DFT results

compound & case & theory & remark & vacuum level (VL) shift due to the adsorbate, referenced to the adsorbate-free surface [eV] \\
\hline
bare wurtzite ZnO(10-10) & adsorbed product of the step WF6 → WF5* + F*, coverage 0.75 per nm² & r2SCAN on r2SCAN+rVV10 geometries & the product may have lower forms & 0.61 \\
hydroxylated monoclinic HfO$_{2}$(-111) surface (2.3 terminal OH/nm², 2.3 bridging OH/nm²) & reacted GeCl4 (split into Cl3Ge (on Hf and O) and Cl (on Hf)), adsorbed at an areal density of 0.76/nm² & r2SCAN on r2SCAN+rVV10 geometries & other products may be lower & 0.73 \\
low-cristobalite SiO$_{2}$(101) with surface fluorine at an areal density of 4.9 nm⁻² & intact adsorbed AlMe2(OiPr), adsorbed at an areal density of 0.61/nm² & r2SCAN on r2SCAN+rVV10 geometries & - & -0.87 \\